rhombohedral SnInBr3(20-25) surface (R3c, no. 161) by r2SCAN+rVV10 → surface energy 0.17 J/m²